Calculations on monoclinic Rb2Li2Cd2SeS3 (C2) with rMS-RPBEl yield an enthalpy of mixing ΔH_mix from the I-4m2 end members RbLiCdS2 and RbLiCdSe2 of 2.211 meV atom⁻¹.